Calculated properties

MgRhPd2B (P4/mmm) was studied in r2SCAN, where its mean Bader basin volume (Mg) equals 6.0 Å³, its mean Bader basin volume (Rh) equals 19.6 Å³, its mean Bader basin volume (Pd) equals 19.1 Å³ and its mean Bader basin volume (B) equals 6.1 Å³. Within r2SCAN, monoclinic PtCuAg₂O₄ (P2/m, No. 10) is found to have an electron mass (along b) of 0.51 m_e, an electron mass (at 10° from [101]) of 0.64 m_e and an electron mass (at 9° from [10−1]) of 1.8 m_e. monoclinic Ga₄Ni₂La₃ (C2/m, No. 12) was studied in r2SCAN, where its plasma frequency equals 2.43 eV, its rms Fermi velocity equals 3.42 ×10⁵ m/s, its resistivity times mean free path equals 30.9 ×10⁻¹⁶ Ω m², its lowest plasma frequency equals 1.72 eV, its highest plasma frequency equals 3.23 eV and its resistivity times mean free path along best axis equals 19.1 ×10⁻¹⁶ Ω m². K3Ag(SCN)4 (P21/c) was studied in r2SCAN, where its electrons per atom (filled shells, K 3p) equals 6.0, its band centre from the valence band top (filled shells, K 3p) equals -12.41 eV, its electrons per atom (filled shells, Ag 4d) equals 9.9, its band centre from the valence band top (filled shells, Ag 4d) equals -2.27 eV, its electrons per atom (filled shells, C 2p) equals 2.1 and its band centre from the valence band top (filled shells, C 2p) equals -4.05 eV.